[r2SCAN on HSE06 geometries] beta-Si3N4, Ti_Si–Si_N pair, charge +2, spin 3/2, on the N site with 3 Si at a mean 1.74 Å, about Cs symmetry, nucleus: N with 3 Si at 1.74 to 1.76 Å and 1 Ti at 2.75 Å, 2.75 Å from the atom with the most spin, mean of 2 alike (remark: the ground state is unsure; in a test radical the isotropic part was over 25% off the all-electron value): isotropic part of the nitrogen-14 hyperfine tensor = 5.94 MHz, ¹⁴N dipolar HFCC A_dip (A∥ = A_iso + 2A_dip) = 0.67 MHz
[PBEsol on HSE06 geometries] Si2N2O (Cmc21), C on N's site next to O on N's site, charge +1, spin 1/2, about C1 symmetry, nucleus: N with 3 Si at 1.69 to 1.74 Å, 2.82 Å from the atom with the most spin: isotropic part of the nitrogen-14 hyperfine tensor = 7.01 MHz, ¹⁴N dipolar HFCC A_dip (A∥ = A_iso + 2A_dip) = 2.13 MHz, quadrupolar coupling constant CQ for nitrogen-14 = -1.96 MHz, site spin magnetisation (Voronoi-cell integration) = 0.041 electrons
[hybrid DFT (HSE06)] h-BN (P63/mmc), B on N's site next to Si on B's site, at the measured lattice, charge 0, spin 1/2, about Cs symmetry, nucleus: N with 3 B at 1.45 to 1.46 Å, 3.18 Å from the atom with the most spin: isotropic part of the nitrogen-14 hyperfine tensor = 2.93 MHz, ¹⁴N dipolar HFCC A_dip (A∥ = A_iso + 2A_dip) = 0.95 MHz, quadrupolar coupling constant CQ for nitrogen-14 = -0.17 MHz, ηQ = 0.39, site spin magnetisation (Voronoi-cell integration) = 0.017 electrons, spin-up minus spin-down s occupation in the atom's PAW sphere = 0.001 electrons
[r2SCAN on HSE06 geometries] wurtzite AlN, S_N defect, charge 0, spin 1/2, about Cs symmetry, nucleus: N with 4 Al at 1.86 to 1.90 Å, 1.88 Å from the atom with the most spin, mean of 2 alike (remark: in a test radical the isotropic part was over 25% off the all-electron value): isotropic part of the nitrogen-14 hyperfine tensor = 38.3 MHz, ¹⁴N dipolar HFCC A_dip (A∥ = A_iso + 2A_dip) = 2.21 MHz
[DD-PBE0 on HSE06 geometries] α-GaN, Fe_Ga–Cd_Ga pair, charge 0, spin 2, about C1 symmetry, nucleus: N with 3 Ga at 1.95 to 1.97 Å and 1 Fe at 1.96 Å, 1.96 Å from the atom with the most spin: isotropic part of the nitrogen-14 hyperfine tensor = 6.93 MHz, ¹⁴N dipolar HFCC A_dip (A∥ = A_iso + 2A_dip) = 1.44 MHz, quadrupolar coupling constant CQ for nitrogen-14 = -0.69 MHz, site spin magnetisation (Voronoi-cell integration) = 0.173 electrons
[r2SCAN on HSE06 geometries] quartz-type GeO2, N_O–N_O pair, charge -1, spin 1/2, about C1 symmetry, nucleus: N with 2 Ge at 1.81 Å, part of the defect and with the most spin (remark: this charge is never the stable one; in a test radical the isotropic part was over 25% off the all-electron value): isotropic part of the nitrogen-14 hyperfine tensor = 52.1 MHz, ¹⁴N dipolar HFCC A_dip (A∥ = A_iso + 2A_dip) = 39.0 MHz
[r2SCAN on HSE06 geometries] hexagonal La2O3 (P-3m1), V_O–N_O pair, charge 0, spin 1/2, on the O site with 6 La at a mean 2.73 Å and the O site with 4 La at a mean 2.39 Å, about Cs symmetry, nucleus: N with 4 La at 2.33 to 2.41 Å, part of the defect, 4.62 Å from the atom with the most spin (remark: in a test radical the isotropic part was over 25% off the all-electron value): isotropic part of the nitrogen-14 hyperfine tensor = 1.09 MHz, ¹⁴N dipolar HFCC A_dip (A∥ = A_iso + 2A_dip) = 0.36 MHz
[DD-PBE0 on HSE06 geometries] monoclinic ZrO2, N_O–F_O pair, charge +1, spin 1/2, on the O site with 3 Zr at a mean 2.09 Å and the O site with 3 Zr at a mean 2.09 Å, about C1 symmetry, nucleus: N with 3 Zr at 2.13 to 2.20 Å, part of the defect and with the most spin (remark: this charge is never the stable one): isotropic part of the nitrogen-14 hyperfine tensor = 15.7 MHz, ¹⁴N dipolar HFCC A_dip (A∥ = A_iso + 2A_dip) = 36.1 MHz, quadrupolar coupling constant CQ for nitrogen-14 = 6.36 MHz, site spin magnetisation (Voronoi-cell integration) = 0.846 electrons
[DD-PBE0 on HSE06 geometries] Ge-I, Si_Ge–N_Ge pair, at the measured lattice, charge 0, spin 1/2, about Cs symmetry, nucleus: N with 1 Si at 1.80 Å and 2 Ge at 1.99 to 2.00 Å, part of the defect, 3.02 Å from the atom with the most spin: isotropic part of the nitrogen-14 hyperfine tensor = 40.8 MHz, ¹⁴N dipolar HFCC A_dip (A∥ = A_iso + 2A_dip) = 2.88 MHz, quadrupolar coupling constant CQ for nitrogen-14 = -3.41 MHz, site spin magnetisation (Voronoi-cell integration) = 0.086 electrons
[hybrid DFT (HSE06)] α-Al2O3 (R-3c), N_O–Ge_Al pair, charge +1, spin 1/2, about C1 symmetry, nucleus: N with 1 Ge at 1.85 Å and 3 Al at 1.92 to 2.10 Å, part of the defect and with the most spin: isotropic part of the nitrogen-14 hyperfine tensor = 22.7 MHz, ¹⁴N dipolar HFCC A_dip (A∥ = A_iso + 2A_dip) = 38.8 MHz, quadrupolar coupling constant CQ for nitrogen-14 = 5.35 MHz, ηQ = 0.60, site spin magnetisation (Voronoi-cell integration) = 0.814 electrons, spin-up minus spin-down s occupation in the atom's PAW sphere = 0.019 electrons
[DD-PBE0 on HSE06 geometries] baddeleyite-type HfO2, N_O–In_Hf pair, charge -1, spin 1/2, on the O site with 3 Hf at a mean 2.08 Å, about C1 symmetry, nucleus: N with 2 Hf at 2.10 to 2.16 Å and 1 In at 2.11 Å, part of the defect and with the most spin (remark: this charge is never the stable one): isotropic part of the nitrogen-14 hyperfine tensor = 19.5 MHz, ¹⁴N dipolar HFCC A_dip (A∥ = A_iso + 2A_dip) = 37.7 MHz, quadrupolar coupling constant CQ for nitrogen-14 = 6.08 MHz, site spin magnetisation (Voronoi-cell integration) = 0.875 electrons
[PBEsol on HSE06 geometries] wurtzite ZnO (P63mc), Ag on Zn's site next to N on O's site, charge -1, spin 1/2, about C3v symmetry, nucleus: N with 3 Zn at 1.92 Å and 1 Ag at 2.14 Å, part of the defect and with the most spin: isotropic part of the nitrogen-14 hyperfine tensor = 15.8 MHz, ¹⁴N dipolar HFCC A_dip (A∥ = A_iso + 2A_dip) = 21.0 MHz, quadrupolar coupling constant CQ for nitrogen-14 = 3.52 MHz, site spin magnetisation (Voronoi-cell integration) = 0.456 electrons